| compound | space group | case | theory | remark | result |
|---|---|---|---|---|---|
| Ga₂AlP₂As | Imm2, No. 44 | - | r2SCAN | - | volume 21.1 Å³/atom |
| In₄BAs₃Sb₂ | Cm, No. 8 | - | PET-MAD-S 1.6+D3(BJ) (machine-learned potential) | - | ΔHf -0.12 eV atom⁻¹ |
| ordered Ga₀.₂In₀.₈P₀.₄As₀.₆ | Imm2, No. 44 | (001) plane strained biaxially by +1% | HSE06 | - | computed band gap 0.77 eV |
| ordered V₃Mo₀.₅W₁.₅ | Amm2, No. 38 | - | PET-OMAD-S (machine-learned potential) | - | bulk modulus 213 GPa |
| Zr₂InN MAX phase | - | - | r²SCAN+SOC | - | volume 17.5 Å³/atom |
| Ca2AlBiO6 | R3 | - | PBEsol | - | computed band gap 2.01 eV |
| InGe₂Te₃ | P3̄m1, No. 164 | in the unit cell of InSn₂Te₃ | HSE06 | - | computed band gap 0.00 eV |
| Ba₂Pt₂Zn | Immm, No. 71 | - | r2SCAN | - | computed band gap 0.00 eV |
| RbTlO | R3m, No. 160 | - | PBEsol | - | electron effective mass m* 0.26 m_e |
| MgTi2Mo | P4/mmm | - | N12 | doubtful: the result may have an error that comes from the set-up or the analysis; without LO-TO splitting | highest phonon wavenumber at q = 0 (without LO–TO splitting) 359 1/cm |
| MgZrPdAl | F4̄3m, No. 216 | - | PBEsol+DMFT | - | computed band gap 0.00 eV |
| YHBrI | P6₃mc, No. 186 | - | LDA | - | volume 22.6 Å³/atom |
| Zn₅Si | P6̄2m, No. 189 | - | SOGGA11 | - | DOS near EF (about ±0.2 eV) 0.317 states/eV per atom |
| CaCu4In | F-43m | - | r2SCAN | - | e-ph coupling constant 0.345; mean free path of electrons at 300 K 9.146 nm |
| CsBi2F7 | Cmmm | - | optB88-vdW | - | frequency of the lowest Γ-point optical mode (negative values denote imaginary frequencies) -42.05 1/cm |
| GaAl4N5 | I-4 | - | PBEsol | - | bulk modulus 198 GPa |